DFT results

Calculations on CdZn3S2Se2 (Amm2) with GGA-PBEsol yield a bulk modulus K of 67 GPa.
Calculations on a neutral N interstitial defect in calcium nickel copper silicide CaNiCuSi2 (I-4m2) (25-atom host supercell) with r²SCAN yield a density of states within about 0.4 eV of the Fermi energy of 0.380 states/eV per atom.
Calculations on the (10-10) surface of Ni2AgIn (P-3m1) (5.8 Å film) with r2SCAN+rVV10 yield a work function of 4.3 eV.
Calculations on B substituting for Be in beryllium silver tin selenide BeAg2SnSe4 (I-42m) (substituted fraction x = 1/4) with HSE (remark: doubtful: it includes the strain energy of another functional's geometry) yield a substitution energy E_sub of 2.3 eV.
With r2SCAN+D3(BJ), we obtain for CuAl4 intermetallic (I4/mmm) a density of states within about 0.4 eV of the Fermi energy of 0.320 states/eV per atom.
With r²SCAN, we obtain for a neutral H interstitial defect in calcium copper zinc phosphide Ca3Cu2Zn2P4 (P-3m1) (44-atom host supercell) a displacement d_max of the most displaced host atom of 0.244 Å.
Calculations on Np4SO3 (Pm-3m) with GGA-PBEsol yield a maximum spin magnetic moment on a single atom of 3.158 μB.
With DFT-LDA, we obtain for Si substituting for Ge in GaGeSb (P-3m1) (substituted fraction x = 1/8) (remark: doubtful: it includes the strain energy of another functional's geometry) a substitution energy E_sub of 0.2 eV.
Calculations on Sc substituting for Zr in WC-type ZrTe (substituted fraction x = 1/18) with rMS-RPBEl yield a density of states within about 0.4 eV of the Fermi energy of 0.324 states/eV per atom.
Calculations on Zn substituting for In in scandium indium sulfide Sc3InS (R-3m) (substituted fraction x = 1/7) with HSE yield a density of states within about 0.4 eV of the Fermi energy of 0.436 states/eV per atom.
With r²SCAN, we obtain for a (111) film of TaH2 (about 10 Å thick, with Cl for the outermost H) a work function of 3.6 eV.
With rev-vdW-DF2, we obtain for a neutral Hf-site vacancy (site 2 of 2) in Hf2SnS4Se2 (Cm) (vs. pure elements, 27 atoms/cell) a defect formation enthalpy ΔH_f of 6.3 eV.
With WC, we obtain for the hafnium nitride Hf3N (R-3c) a density of states within about 0.2 eV of the Fermi energy of 0.699 states/eV per atom.
With GGA-PBEsol, we obtain for a neutral Sn interstitial in In3Sn5 intermetallic (Pmmm) (32-atom host supercell) a displacement d_max of the most displaced host atom of 2.300 Å.
With HSE, we obtain for a neutral Cu-site vacancy (next to 3 Sb) in Ca2Cu2AsSb (P-6m2) (vs. pure elements, 24 atoms/cell) (remark: doubtful: it includes the strain energy of another functional's geometry) a defect formation enthalpy ΔH_f of 0.3 eV.
Calculations on La3IrPt2 (C2/m) with r²SCAN yield a ΔE_f of -1.1 eV per atom.
With GAM, we obtain for P substituting for Sb in lutetium gold antimonide Lu3Au3Sb4 (I-43d) (substituted fraction x = 1/16) a substitution energy E_sub of 0.4 eV.
With HSE12s, we obtain for the (11-20) face of barium arsenide Ba3As (R-3m) (t_film = 9.2 Å) a work function of 2.3 eV.
Calculations on the barium lanthanum niobium oxide Ba2LaNbO6 (I4/m) with HSE yield a calculated largest energy gap near the Fermi level of 4.595 eV and a calculated energy gap between occupied and unoccupied states of 4.595 eV.
Calculations on the nickel tin sulfide Ni2SnS4 (Fd-3m) with DFT-LDA yield a ν_VRH of 0.436.
Calculations on neutral antisite Pt on the Ag sublattice in PtAgCuAl3 intermetallic (Pmm2) (vs. pure elements, 24 atoms/cell) with AM05 (remark: doubtful: it includes the strain energy of another functional's geometry) yield a defect formation enthalpy ΔH_f of -0.8 eV.
With SG4, we obtain for C substituting for N (site 1 of 3) in tantalum vanadium nitride Ta3V2N5 (P-6m2) (substituted fraction x = 1/20) a density of states within about 0.4 eV of the Fermi energy of 0.255 states/eV per atom.
With r²SCAN, we obtain for the (100) face of palladium bismuth telluride Pd7BiTe2 (I4/mmm) (t_film = 8.7 Å) a density of states within about 0.2 eV of the Fermi energy of 0.464 states/eV per atom.
Calculations on N substituting for O in Ba2ScAsO6 (Fm-3m) (substituted fraction x = 1/24) with GGA-PBEsol yield a total spin magnetic moment of the cell of 1 μB and a maximum spin magnetic moment on a single atom of 0.538 μB.